Simulation summary

A Ca–H defect pair ($\mathrm{Ca_{Zr}}$–$\mathrm{H_{i}}$) in monoclinic zirconium dioxide in P2$_{1}$/c (charge state 0, total spin 1/2, approximate point group C1) was studied in DD-PBE0 on HSE06 geometries (remark: this charge is never the stable one), where its spin population summed over all Ca atoms equals 0.01 electrons, its spin population summed over all H atoms equals 0.00 electrons, its spin population summed over all O atoms equals 1.03 electrons and its spin population summed over all Zr atoms equals -0.04 electrons.
An O atom (bonded to 3 Ga at 1.86 to 1.87 Å) in amorphous In-Ga-Zn oxide (In:Ga:Zn = 3:2:1) (defect-free, quenched sample 5) was studied in r2SCAN with semicore states (remark: such values missed their lab check; a learned potential made the glass), where its C_Q (e²qQ/h) of ¹⁷O equals 5.65 MHz.
Ti-substituted Pbca Hf$_{0.5}$Zr$_{0.5}$O$_{2}$ (antipolar orthorhombic), Ti/(all cations) = 12.5% (in-plane cell vectors of the polar phase's (001) plane scaled by +2% biaxial strain, own orientation of lowest energy, one special quasi-random Hf$_{14}$Zr$_{14}$Ti$_{4}$O$_{64}$ cell) was studied in r2SCAN+rVV10, where its effective coordination number of oxygen equals 3.4 and its mean O bond length equals 2.132 Å.
AlI on Al/Rh-terminated RhAl(110) with 6.9 preadsorbed Cl atoms/nm² (slab area 1.01 × 10⁻¹⁴ cm² per cell) was studied in r2SCAN+rVV10//rev-vdW-DF2 (remark: the same calculation in rev-vdW-DF2 missed its lab check on clean surfaces; an adsorbed state may be short-lived), where its adsorption energy, with more negative values meaning stronger binding equals -3.69 eV and its ΔΔE_ads vs. clean surface (positive = weaker binding) equals -0.07 eV.
a slab of AlN(0001) passivated with OH on ¾ of its uppermost Al atoms and H$_{2}$O on the remaining ¼, at an added HCl coverage of 8.0 per nm² (periodic surface cell, 1.00 nm² in area) was studied in HSE06//r2SCAN+rVV10 (remark: a rebuilt layer, which a real surface needn't reach; the polar slab has an unscreened field; the starting surface has a lower form), where its E$_{vac}$(modified) − E$_{vac}$(unmodified), each relative to the potential deep in the slab equals 1.54 eV.
Within ωB97M-V/SMD//B3LYP-D4, the aqueous cleavage of the Si-H bond of SiH(GeH3)2-H (a cluster model of SiGe) by F⁻ with NH4⁺ (3 further explicit waters, etchant at 1 mol/L, its parts already together, associative path) (remark: this method missed its lab check; the change with temperature is unreliable) is found to have a largest free energy barrier at 80 °C measured from the reactants or any preceding minimum of 107.6 kJ/mol and a log10 of the Eyring rate constant per bond (s⁻¹) at 80 °C and 1 M preassociated etchant of -3.1.
Within r2SCAN, a C–vacancy defect pair ($\mathrm{C_{As}}$–$\mathrm{V_{As}}$) in zinc-blende gallium(III) arsenide (spin magnetic moments of 0 and 1 μB in charge states +2 and +1, respectively) (remark: one charge is never the lowest (negative U); such values missed their lab check) is found to have a spectral width of the emission at T = 0 K (e⁻ capture, initial q = +2) of 0.12 eV.
Within PBEsol on HSE06 geometries, a N–vacancy defect pair ($\mathrm{N_{O}}$–$\mathrm{V_{Al}}$) in θ-aluminum oxide in C2/m (charge -3, spin 1/2, on the Al site with 4 O at a mean 1.77 Å and the O site with 3 Al at a mean 1.83 Å, about Cs symmetry, nucleus: Al with 5 O at 1.87 to 2.06 Å and 1 N at 1.92 Å, 1.92 Å from the atom with the most spin, mean of 2 alike) (remark: the isotropic part lacks core polarization) is found to have a ²⁷Al isotropic hyperfine coupling constant of -29.6 MHz and a b(²⁷Al) = (A$_{∥}$ − A$_{iso}$)/2 of 2.18 MHz.
the reaction HfHCp(NH)Cl* → HfHCpCl* + NH* on Hf/N-terminated HfN(100) was studied in rev-vdW-DF2 (remark: this method missed its lab check), where its reaction barrier measured from the adsorbed reactant equals 1.68 eV.
Within r2SCAN ΔSCF on HSE06 geometries, a Hf atom (bonded to 5 O at 1.96 to 2.17 Å; 1.9 Å from the defect's centre; 1.7 Å into the monoclinic HfO2 from the interface) at an O vacancy (charge +1; spin moment 1 μB; 0.8 Å into the monoclinic HfO2 from the interface) in a stack of m-phase HfO$_{2}$(001) on an amorphous SiO$_{2}$ layer (remark: atoms' shifts narrowly missed their lab check; one small model of the interface; the mean of any spin-split line; the frozen core made Hf's shifts 21% too large in test molecules) is found to have a Hf 4f CLS vs. the same atom with the defect absent of 0.54 eV.
AlH3(N(CH3)3) adsorbed on Al/Ni-terminated NiAl(110) precovered with 2.4 dmap per nm² (1.64 nm² cell, dmap: 1-dimethylamino-2-propoxide) was studied in rev-vdW-DF2 (remark: this method missed its lab check on clean surfaces; the layer has a lower arrangement that the search missed), where its adsorption energy, with more negative values meaning stronger binding equals -1.73 eV.
Within binary-encounter-Bethe (BEB) theory on G0W0 levels//ωB97X-D3(BJ), gaseous Fe(CO)4(NMe3) (name: tetracarbonyl(trimethylamine)iron) (remark: not checked against measurements) is found to have an electron-impact total ionization cross section (TICS) at 8 eV of 0.136 Å², an electron-impact total ionization cross section (TICS) at 10 eV of 0.743 Å², an electron-impact total ionization cross section (TICS) at 12 eV of 1.44 Å², an electron-impact total ionization cross section (TICS) at 15 eV of 2.82 Å², an electron-impact total ionization cross section (TICS) at 20 eV of 7.92 Å² and an electron-impact total ionization cross section (TICS) at 30 eV of 16.5 Å².
the reaction Ru(tmm)(CO)3* → Ru(CO)3* + tmm* on Al-terminated RuAl(100) precovered with 3.1 CH3CH(CH2)CH3 per nm² (1.61 nm² cell, tmm: trimethylenemethane) was studied in r2SCAN+rVV10//rev-vdW-DF2 (remark: the same calculation in rev-vdW-DF2 missed its lab check on clean surfaces' barriers; only an estimate, as no saddle converged; the clean surface's value is doubtful), where its transition-state destabilization relative to the clean surface, both energies referenced to the gas (positive = less stable) equals 3.26 eV.
Within r2SCAN, one C atom captured by the Pd monovacancy in hexagonal palladium silicide (Pd$_{2}$Si) in P-62m (most favorable of the nonequivalent Pd sites, C surrounded by 2 Si and 2 Pd atoms) (remark: not checked against measurements) is found to have a binding energy E$_{b}$ between the vacancy and the C interstitial (zero-point vibrations omitted, positive if binding is favourable) of 0.24 eV and an interstitial C–vacancy binding energy including zero-point energy (positive = attractive) of 0.24 eV.
The band of the antisymmetric W-Cl stretch of Cl bonded to Mo and W (one mode per cell) at the reacting site before the step WCl4* → WCl3* + Cl* (earlier: WCl5 dissociates at its bond to Cl) on bare Mo(110) (1.1 nm² cell) was studied in rev-vdW-DF2 (remark: not checked against measurements), where its infrared intensity I$_{⊥}$ (per cell, field perpendicular to the surface plane) equals 0.0 km/mol.
Within HSE06, interstitial Pt in wurtzite InN in P63mc is found to have a nearest-neighbor Pt-N distance (charge state +2) of 1.84 Å and a nearest-neighbor Pt-N distance (charge state +1) of 1.93 Å.
The etch step (*O)3SiF + HF(g) + HF(g) → (*O)2SiF2 + *OH + HF(g) (HF breaking the Si-O back bond, with a second HF as the proton's relay) on α-cristobalite SiO$_{2}$(101) with 4.9 Q3 silanols per nm² (periodic surface cell, 1.63 nm² in area) was studied in HSE06-D3(BJ)//r2SCAN+rVV10 (remark: not checked against measurements; a better way to the gas may need less), where its product desorption energy equals 0.35 eV.
thermal ALD of Cu on Cu(111) from Cu(hfac)(cod), then chd (doses: 10 Pa for 2 s then 100 Pa for 10 s, with 5 s purges, chd: 1,3-cyclohexadiene, cod: 1,5-cyclooctadiene, hfac: hexafluoroacetylacetonate) was studied in a mean-field microkinetic model on optB88-vdW//rev-vdW-DF2 (worse than guessing on published processes) (remark: this model missed its lab check; the precursor already loosens a ligand as it lands; the model has no sink for the precursor's carbon, so any that stays limits growth; self-limited growth), where its net per-cycle Cu growth at 100 °C equals 2.5 atoms/nm² and its net per-cycle Cu growth at 200 °C equals 7.3 atoms/nm².
A F–vacancy defect pair ($\mathrm{F_{C}}$–$\mathrm{V_{C}}$) in 4H-silicon carbide (h and k C sites, moment 0 μB for q = +1 and 1 μB for q = 0, metastable structure for q = 0) was studied in r2SCAN (remark: it has rearranged away from the named sites; such energies were too low in their lab check), where its vertical emission energy for radiative capture of an electron by the defect in charge state +1 equals 0.23 eV, its vertical photoionization energy for electron emission from charge state 0 equals 1.13 eV, its vertical transition energy for radiative hole capture, initial charge state 0 equals 1.48 eV and its vertical photoionisation energy for hole release from charge state +1 equals 2.38 eV.
The etch step (*Si)(*SiH)2Si• + Br2(g) → (*Si)(*SiH)2SiBr + Br(g) (the dangling bond taking Br from Br2) on H-terminated Si(110) (one H per surface Si atom) (simulation box with 1.25 nm² in-plane area) was studied in RPBE//r2SCAN+rVV10 (remark: not checked against measurements; without the halogen atom's spin-orbit coupling), where its relative energy of the separated products (separated reactants = 0) equals -0.97 eV and its ΔE (separated reactants → adsorbed products) equals -1.24 eV.
N substituting for O near the a-Al$_{2}$O$_{3}$/a-InGaZnO$_{4}$ interface (2.5 Å from interface 1 on the amorphous InGaZnO$_{4}$ side) was studied in TASK (remark: one site in one model; shallow levels aren't counted; includes a wider rearrangement of the stack; a more oxidized form may be more stable), where its stable defect charge at E$_{F}$ − E$_{V}$ = 0, with E$_{V}$ that of a-InGaZnO$_{4}$ equals 5 e.
the reaction Si2H6* → 2 SiH3* on Ir(111) precovered with 7.8 Cl per nm² (1.03 nm² cell) was studied in r2SCAN+rVV10//rev-vdW-DF2 (remark: not checked against measurements; the layer rearranges into a higher form than its reference, and a lower one may exist; a pose with a barely broken bond is lower; an adsorbed state may be short-lived; it may split as it lands; a bond is so stretched that an adsorbate may be little more than its pieces; the search may have missed a lower arrangement of the layer), where its reaction energy with each species adsorbed separately equals -2.62 eV.
Within HSE06, a Re-on-Ga substitution ($\mathrm{Re_{Ga}}$) in monoclinic ordered Ga$_{0.125}$Al$_{0.875}$N in Cm (chemically ordered alloy) is found to have a nearest-neighbor Re-N distance (charge state +4) of 1.81 Å, a displacement of Re from the lattice site in charge state +4 of 0.04 Å, a nearest-neighbor Re-N distance (charge state +3) of 1.85 Å, a displacement of Re from the lattice site in charge state +3 of 0.07 Å, a nearest-neighbor Re-N distance (charge state +2) of 1.91 Å and a displacement of Re from the lattice site in charge state +2 of 0.11 Å.
the reaction dmap* → CH3N(CH3)CH2C(CH3)O* + H* on Al/Cu-terminated η2-CuAl(001) (axes b < c < a) (dmap: 1-dimethylamino-2-propoxide) was studied in harmonic transition-state theory on RPBE//rev-vdW-DF2, where its base-10 logarithm of the forward reaction rate constant in s⁻¹ at 200 °C equals -2.0, its base-10 logarithm of the forward reaction rate constant in s⁻¹ at 300 °C equals 0.6, its base-10 logarithm of the forward reaction rate constant in s⁻¹ at 400 °C equals 2.5 and its log10(k$_{rev}$/s⁻¹) at 300 °C, per site at unit coverages equals 3.0.